Task: estimate the r2SCAN+rVV10 result for a SrSn (010)/YNiBi (110) stack (remark: this method failed a lab check: work of separation).
Answer: work of separation W_sep 1.09 J m-2

Q: What does HSE06 with spin–orbit coupling give for the SiGe (Ge content 3.125%)/SiGe (Ge content 34.375%) interface, (001) orientation, at the in-plane lattice constant of Si?
A: The electron barrier from Si0.96875Ge0.03125 into Si0.65625Ge0.34375 is 0.104 eV, the hole barrier from Si0.96875Ge0.03125 into Si0.65625Ge0.34375 is -0.325 eV, the computed E_g(Si0.96875Ge0.03125) is 1.097 eV and the computed E_g(Si0.65625Ge0.34375) is 0.875 eV.

Task: estimate the DFT (r2SCAN) result for an YB12/ZnO (10-10) stack.
Answer: interface energy -0.41 J m-2

Task: estimate the r2SCAN+rVV10 result for the interface between V (110) and Y-terminated YB2 (11−21).
Answer: vertical distance across the interface 1.88 angstrom

Q: What does r2SCAN with HSE06 band edges give for an Al/InP (110) stack (remark: this method failed a lab check: a barrier's change between two contacts on one III–V crystal; this method failed a lab check: a barrier's change between two nitrides or other such compounds on Si or Ge)?
A: The n-type SBH is 0.26 eV and the p-type SBH is 1.08 eV.
In experiments on Al on InP, the Schottky barrier for electrons is 0.52 eV (300 K, n-type) and the Schottky barrier for holes is 0.92 eV ((100) face, 300 K, p-type, chemically etched surface, photoresponse).

Q: What does r2SCAN+rVV10 give for P63mc GaN(11-20) on Fd-3m CoAl2O4(111)?
A: The work of separation W_sep is 1.70 J m-2, the shortest interatomic distance across the interface is 1.82 angstrom and the dipole-induced potential shift at the interface is -1.37 eV.

Task: estimate the DFT (r2SCAN) result for the a-HfO2/crystalline W3HfC4 interface, with 7 interfacial O atoms per nm² (remark: a learned potential made the glass).
Answer: vacuum work function of the electrode cleaved from the insulator 5.212 eV

Q: What does r2SCAN+rVV10 with HSE06 band edges give for HfN (100) on top of KAuO2 (001) (remark: this method failed a lab check: a barrier's change between two metals on one substrate)?
A: The n-type SBH is 1.81 eV and the p-type SBH is 1.09 eV.

Task: estimate the r2SCAN+rVV10 result for an In2O3 (100)/LuNbO4 (010) stack.
Answer: work of separation W_sep 1.34 J m-2, shortest interatomic distance across the interface 2.18 angstrom and dipole-induced potential shift at the interface 0.29 eV

Q: What does r2SCAN with HSE06 band edges give for the a-HfSiO4/largely disordered Zr3Rh interface (remark: a learned potential made the glass; doubtful)?
A: The p-type SBH is 4.783 eV.

Task: estimate the r2SCAN+rVV10 with HSE06 band edges result for ZrTe (11-20) on top of Te (10-10) (remark: this method failed a lab check: a barrier's change between two metals on one substrate).
Answer: n-type SBH 0.46 eV and p-type SBH -0.05 eV

Task: estimate the r2SCAN+rVV10 result for a VN (100)/CuS2 (100) stack.
Answer: work of separation W_sep 1.27 J m-2, shortest interatomic distance across the interface 2.48 angstrom and CPD -1.49 eV